* Sn2GeAsP2 (Fmm2): DFT-r2SCAN elastic tensor component C11 178 GPa, elastic tensor component C12 48.6 GPa, elastic tensor component C13 21.0 GPa, elastic tensor component C22 179 GPa, elastic tensor component C23 25.1 GPa, elastic tensor component C33 101 GPa
* C14H13N3O7Zn (P-1): r2SCAN+rVV10 dNN(H–O) 0.97 Å, dNN(H–C) 1.08 Å, dNN(N–O) 1.23 Å, dNN(C–O) 1.24 Å, dNN(N–C) 1.28 Å, shortest C–C bond length 1.38 Å